Formula  System  Functional  Remark  Result
missing O atom near the interface of amorphous HfO2 with amorphous InGaZnO4  2.6 Å into the amorphous InGaZnO4 from interface 2, total charge +1, reaction: H in the O vacancy → the vacancy + H on a nearby anion  r²SCAN + harmonic transition-state theory  one path at one site in one model; only H's modes are counted; no tunnelling; not checked against measurements  KIE (k_H/k_D) of the forward reaction at 125 °C 1.8; KIE (k_H/k_D) of the forward reaction at 400 °C 1.6; kinetic isotope effect on the reverse rate constant, k_H/k_D, at 125 °C 5.9; kinetic isotope effect on the reverse rate constant, k_H/k_D, at 400 °C 2.9
Pca2₁ HfO2 with an uncompensated oxygen-vacancy concentration of 1.56% of the O sublattice  film orientation: (001), biaxial strain: -2%, cell: Hf32O63  HSE06 on r²SCAN+rVV10 geometries  not checked against measurements  theoretical energy band gap (counting any defect levels) 2.84 eV